Computed values

compound  symmetry  system  functional  remark  result
a-Si₃N₄ surface bearing 4.3 NH₂ groups and 4.3 NH groups per nm²  -  MoO2Cl2 adsorbed on a full inhibitor layer of pinacolborane (bound by HBpin + H* → BC6H12O2* + H2; 1.7 per nm²), surface cell area 1.16 nm², p = 10 Pa  transition-state theory on optB88-vdW//r2SCAN+rVV10  not checked against measurements; one patch of a glass that a learned potential made; the slab has a lower form; with estimated vibrations  log10 of the fractional coverage of physisorbed or chemisorbed intact molecules in equilibrium with the gas at 400 °C, not counting reactions -7.8
tungsten  #223  Ru diffusion via vacancies, W-site substitutional–vacancy pair, vacancy also on the W site  r²SCAN  -  Bader charge of Ru in the lowest-energy configuration -0.97 e; Ru magnetic moment in the lowest-energy configuration 0.0 μB; ΔV_rel (ground state) -9.2 Å^3; d_min(Ru-W) in the lowest-energy configuration 2.73 Å
clean Ru(0001)  -  reaction CoCp2 → Co(C5H5)* + C5H5* (CoCp2 = bis(cyclopentadienyl)cobalt), surface cell area 1.01 nm², p = 10 Pa  transition-state theory on r2SCAN+rVV10  this method missed its lab check on sticking probabilities; a higher saddle may lie on the way; an unconfirmed saddle; crowded by its periodic images; with estimated vibrations  lg(r_net / s⁻¹) per site, competing pathways excluded, T = 150 °C 4.3; lg(r_net / s⁻¹) per site, competing pathways excluded, T = 250 °C 4.2; lg(r_net / s⁻¹) per site, competing pathways excluded, T = 350 °C 4.2; lg(r_net / s⁻¹) per site, competing pathways excluded, T = 450 °C 4.2
silicon carbide  #186  4H phase, sheared along [1̄21̄0] on (101̄0), remaining stresses zero  r²SCAN  -  strain energy at 1.4% shear strain 1.3 meV/atom; strain energy at 3.5% shear strain 8.2 meV/atom; strain energy at 7% shear strain 32.7 meV/atom; strain energy at 10.5% shear strain 72.4 meV/atom; strain energy at 14% shear strain 126.1 meV/atom; strain energy at 17.5% shear strain 192.1 meV/atom
F-covered monoclinic HfO₂(1̄11), 18.3 F atoms/nm²  -  reaction Hf(OCH3)* + 3 F* → Hf vacancy + HfF3(OCH3)(g) at a top Hf atom (originally bonded to already come out onto the surface, 6.3 Å from its site, and has 6 F), rebuilt surface structure, A_cell = 1.31 nm²  ωB97M-V//r2SCAN+rVV10  not checked against measurements; includes a rearrangement of the surface; the surface has many rebuilt forms, and lower ones may exist; the surface is metastable, as it has a lower form  desorption energy of the etching product 3.23 eV
hydrolytic Si–N scission mediated by aqueous H₃PO₄ in a Si(NHSiH₃)₂F-NHSiH₃ cluster representing silicon nitride  -  1 M etchant, 3 more waters treated explicitly, associative channel  ωB97M-V/SMD//B3LYP-D4  this method missed its lab check  Gibbs energy of the seventh transition state relative to the separated reactants (H transfer, 25 °C) 15.8 kJ/mol; ΔG(INT7) vs. separated reactants (adduct, 25 °C) 12.8 kJ mol⁻¹; Gibbs energy of the eighth transition state relative to the separated reactants (Si-N breaks, 25 °C) 24.4 kJ/mol; ΔG_PC relative to isolated reactants (T = 25 °C) -24.5 kJ mol⁻¹
orthorhombic (oIII, Pca2_1) Hf₀.₂₅Zr₀.₇₅O₂ with 4.69% of its oxygen sites left vacant without charge compensation  -  stress-free, one Zr₂₄Hf₈O₆₁ SQS, most favourable unconstrained ferroelectric reversal path identified in a cell of 32 f.u.  HSE06 on r2SCAN+rVV10 geometries  not checked against measurements; the saddle didn't fully converge; the saddle is unconfirmed; a path that begins at a vacancy wasn't tried  energy barrier to polarisation reversal, ΔE_b 46.5 meV per formula unit
orthorhombic perovskite SrNbO₃  -  r2SCAN-optimized geometry with lattice parameters a < c < b  GGA-PBEsol  -  areal ballistic conductance for transport normal to the (001) plane 0.512 ×10¹⁵ S/m²; areal ballistic conductance for transport normal to the (100) plane 0.517 ×10¹⁵ S/m²; areal ballistic conductance for transport normal to the (010) plane 0.444 ×10¹⁵ S/m²; areal ballistic conductance for transport normal to the (110) plane 0.534 ×10¹⁵ S/m²; areal ballistic conductance for transport normal to the (101) plane 0.451 ×10¹⁵ S/m²; areal ballistic conductance for transport normal to the (011) plane 0.531 ×10¹⁵ S/m²